Computed values

1. MnAmS3 in Pnma: DFT-r2SCAN ΔE_f -1.46 eV/atom
2. BeLiAsO4 in I-4: DFT-r2SCAN electric field gradient V_zz at Li 0.155 ×10²¹ V/m², lithium electric field gradient (EFG) asymmetry parameter 0.00, absolute value of eQV_zz/h at the lithium nucleus 0.150 MHz, highest Li NQR frequency 0.075 MHz, electric field gradient V_zz at Be -0.053 ×10²¹ V/m², beryllium electric field gradient (EFG) asymmetry parameter 0.00
3. yttrium ruthenium silicide (Y2Ru2Si) in C2/c: DFT-r2SCAN real part of the relative permittivity at 633 nm 3.6, optical dielectric constant (imaginary part, 633 nm) 22
4. La3Mg3Ru2 in C2/m: DFT-r2SCAN computed bandgap 0.00 eV
5. sodium lithium cobalt chloride (Na3Li3CoCl8) in R-3m: r2SCAN+U shifted to the HSE06 gap direct absorption onset at α = 1 μm⁻¹ 5.12 eV, computed absorption onset energy minus bandgap 0.60 eV, direct absorption onset at α = 10 μm⁻¹ 5.85 eV, linear absorption coefficient (direct transitions, 589 nm) 0.00 per μm, ideal solar conversion efficiency of a 0.5 micron thick PV cell without phonon-assisted absorption 0.0 %
6. thallium yttrium gallium chloride (Tl2YGaCl6) in R-3: r2SCAN+rVV10 average Tl Bader charge 0.78 e, average Y Bader charge 2.16 e, average Ga Bader charge 0.77 e, average Cl Bader charge -0.75 e
7. PdCs2TeS in Imm2: r2SCAN+rVV10 volume 33.2 A^3/atom
8. cesium magnesium indium chloride (CsMg2In2Cl7) in R32: DFT-HSE06 computed bandgap 4.00 eV
9. Li-Ag-Sn compound Li2AgSn in F-43m: DFT-r2SCAN average Li Bader charge 0.86 e, average Ag Bader charge -0.89 e, average Sn Bader charge -0.83 e
10. Zr-Ti-In compound Zr3Ti2In3 in P6_3/mcm: DFT-r2SCAN elastic modulus c11 195 GPa, elastic modulus c12 91.7 GPa, elastic modulus c13 44.2 GPa, elastic modulus c33 195 GPa, elastic modulus c44 51.0 GPa
11. barium hafnium nitride (BaHfN2) in I-42d: DFT-r2SCAN distance to the convex hull 68 meV atom⁻¹, cohesive energy (E_coh) 6.00 eV/atom, D_calc 7.46 g/cm^3, DFT+SOC formation energy -1.508 eV/atom
12. potassium cobalt fluoride (K6CoF8) in R-3m: r2SCAN+U average K Bader charge 0.88 e, average Co Bader charge 1.52 e, average F Bader charge -0.85 e
13. K6OSe2 in P-3m1: r2SCAN+rVV10 distance to the convex hull 0.0 meV atom⁻¹, cohesive energy (E_coh) 2.80 eV/atom, D_calc 2.71 g/cm^3
14. bismuth protactinium molybdenum oxide (BiPaMoO6) in P-31c: DFT-r2SCAN net magnetization 0.00 μ_B/atom
15. potassium barium niobium oxide (KBa3NbO6) in R-3c: DFT-r2SCAN Nb–O nearest-neighbor distance 2.02 Å, K–O nearest-neighbor distance 2.63 Å, Ba–O nearest-neighbor distance 2.75 Å
16. La4N2Se2S in C2/m: r2SCAN shifted to the HSE06 gap n at 589 nm along the indicatrix axis 10° from the crystallographic c axis 2.77, refractive index at 589 nm for light polarized along b 2.81, RI at 589 nm (almost normal to the bc plane) 2.89